Computed values

CHCCHCCHCHO on Ru(0001) | rev-vdW-DF2 | ZPE change on adsorption: -0.01 eV | total net Bader charge summed over the adsorbate atoms: -1.32 e | Δφ on adsorption at 1.02 nm² per adsorbate: -0.54 eV | ω_max of the adsorbate (harmonic): 3033 1/cm
CH3I adsorbed on Mo(110) | rev-vdW-DF2 | ZPE change on adsorption: -0.01 eV | total net Bader charge summed over the adsorbate atoms: -0.09 e | Δφ on adsorption at 1.12 nm² per adsorbate: -0.69 eV | ω_max of the adsorbate (harmonic): 3104 1/cm
H2O surface species on NiSi(010) with Ni and Si in the outermost layer (axis lengths b < a < c) | rev-vdW-DF2 | ZPE change on adsorption: 0.06 eV | total net Bader charge summed over the adsorbate atoms: -0.14 e | Δφ on adsorption at 1.16 nm² per adsorbate: -0.27 eV | ω_max of the adsorbate (harmonic): 3248 1/cm
CF2O on Ir(111) | rev-vdW-DF2 | ZPE change on adsorption: 0 eV | total net Bader charge summed over the adsorbate atoms: -0.66 e | Δφ on adsorption at 1.03 nm² per adsorbate: 0.34 eV | ω_max of the adsorbate (harmonic): 1000 1/cm
SiI3N(CH3)2 bound to the silicon-terminated (10-11) face of hexagonal-phase MoSi2 | rev-vdW-DF2 | ZPE change on adsorption: 0.02 eV | total net Bader charge summed over the adsorbate atoms: 0.04 e | Δφ on adsorption at 1.07 nm² per adsorbate: -0.35 eV | ω_max of the adsorbate (harmonic): 3027 1/cm
HBr adsorbed on Si/Ti-terminated C54-TiSi2(131) (axes a < b < c) | rev-vdW-DF2 (remark: some starts fell apart, so it may be short-lived) | ZPE change on adsorption: 0.03 eV | total net Bader charge summed over the adsorbate atoms: -0.07 e | Δφ on adsorption at 1.11 nm² per adsorbate: -0.30 eV | ω_max of the adsorbate (harmonic): 2213 1/cm